OFR2 run on Nb₂Hf₂CN₃ in Pmm2 (remark: doubtful: it includes the strain energy of another functional's geometry) finished: formation energy = -1.45 eV/atom
r2SCAN+rVV10 run on Ni₂Ti₂GeSi in R3m finished: formation energy = -0.79 eV/atom
RPA@r2SCAN run on Pt2CuAl in P4/mmm finished: formation energy = -0.73 eV/atom
DFT-HSE06 run on AlGa₃As₄ in Pmm2 (remark: doubtful: it includes the strain energy of another functional's geometry) finished: formation energy = -0.51 eV/atom
DFT (LDA) run on Mn₂ScSi₂ in I4/mmm (remark: doubtful: it includes the strain energy of another functional's geometry) finished: formation energy = -0.58 eV/atom
MS-PBEl run on WNbC2 in Pmm2 finished: formation energy = -0.10 eV/atom
DFT (LDA) run on MgBa₂O₂Cl₂ in C2/m (remark: doubtful: it includes the strain energy of another functional's geometry) finished: formation energy = -2.73 eV/atom
r2SCAN+D3(BJ)-ATM run on Cd2Ta2O7 in Fd-3m finished: formation energy = -2.52 eV/atom
PET-OMat-S (machine-learned potential) run on GaAl₃Sb₄ in P4̄3m finished: formation energy = -0.14 eV/atom
DFT-r2SCAN run on ScGaAlN3 in P63mc finished: formation energy = -1.31 eV/atom
rSCAN run on TiPtAl2 in P4/mmm (remark: doubtful: it includes the strain energy of another functional's geometry) finished: formation energy = -0.82 eV/atom
DFT (LDA) run on CdPb₂Se₃ in P3̄m1 finished: formation energy = -0.49 eV/atom
SCAN+rVV10 run on TaNa₂RbSe₄ in I4̄2m finished: formation energy = -1.17 eV/atom
optB88-vdW run on Sr₂Ba₂AsSbBr₂ in P2/m finished: formation energy = -1.86 eV/atom
PET-OMat-S (machine-learned potential) run on Al₆RhNi₃Nb₂ in I4mm finished: formation energy = -0.61 eV/atom
DFT-PBEsol run on Cd₂Li₂Cs₂Se₃S in C2 finished: formation energy = -1.07 eV/atom
DFT-HSE06 run on WPd3 in P63/mmc finished: formation energy = 0.00 eV/atom
SevenNet-l3i5 (machine-learned potential) run on HgPdSc₄ in P4/mmm finished: formation energy = -0.45 eV/atom
MS1 run on BiPTe₂S in P2/m (remark: doubtful: it includes the strain energy of another functional's geometry) finished: formation energy = 0.06 eV/atom
DFT-PBEsol run on Lu2ScF9 in R-3 finished: formation energy = -3.95 eV/atom
DFT-r2SCAN run on Pd₆ScSb in P4/mmm finished: formation energy = -0.64 eV/atom
SevenNet-l3i5 (machine-learned potential) run on MnFe3 in Pm-3n finished: formation energy = 0.01 eV/atom
r2SCAN+rVV10 run on Hf₃Se₅Te in P3m1 finished: formation energy = -1.44 eV/atom
DFT (LDA) run on PbZrHf in P4/nmm (remark: doubtful: it includes the strain energy of another functional's geometry) finished: formation energy = -0.22 eV/atom